Simulation summary

With r²SCAN, we obtain for Zr2CuGa3 in P63/mmc a site moments (Zr) of 0.41 μB.